Calculated properties

With r²SCAN with semicore states, we obtain for a Zn atom (bonded to 4 O at 1.93 to 2.03 Å) in amorphous Ga-Zn-O with Ga:Zn = 2:1 (quenched structure 8, no defects) (remark: such values missed their lab check; a learned potential made the glass) a C_Q(⁶⁷Zn) of 12.3 MHz.
With GGA-PBEsol, we obtain for Mg diffusion along the Cu(111)/O-terminated α-quartz SiO2(0001) coincidence interface (4:1 surface unit cells, twist angle 0°, in-plane strain in SiO2 of 2.8% and 2.8%) (remark: the same calculation in r2SCAN missed its lab check; an idealized interface; the defect probably lies lower away from the interface) a relative energy of substitutional Mg, referenced to the most stable Mg state there of 1.28 eV.
Calculations on thermal ALD of Cu on Cu(111) from Cu(acac)2, then chd (doses: 10 Pa for 2 s then 100 Pa for 10 s, with 5 s purges, acac: acetylacetonate, chd: 1,3-cyclohexadiene) with a mean-field microkinetic model on rev-vdW-DF2 (worse than guessing on published processes) (remark: this model missed its lab check; the precursor already loosens a ligand as it lands; the model has no sink for the precursor's carbon, so any that stays limits growth; self-limited growth) yield a net Cu growth per cycle at 100 °C of 1.5 atoms/nm², a net Cu growth per cycle at 200 °C of 0.18 atoms/nm² and a net Cu growth per cycle at 300 °C of 2.5 atoms/nm².
Calculations on the Ga primary knock-on atom (PKA) in ordered In0.5Ga0.5As (ZB with CuAu ordering, 4 As nearest neighbours, 144-atom cell, 0 K, PKA direction ~3° off [001], 55° off the nearest-neighbour bond, straight-line miss distance 1.9 Å at the As atom 4.6 Å ahead, single run at 14.3 eV) with r²SCAN molecular dynamics yield a recoil atom kinetic energy after 6.6 fs of 13.65 eV, a recoil atom kinetic energy after 8.43 fs of 13.29 eV, a recoil atom kinetic energy after 12.17 fs of 12.42 eV, a recoil atom kinetic energy after 18.04 fs of 11.08 eV, a recoil atom kinetic energy after 26.37 fs of 9.83 eV and a recoil atom kinetic energy after 39.6 fs of 8.95 eV.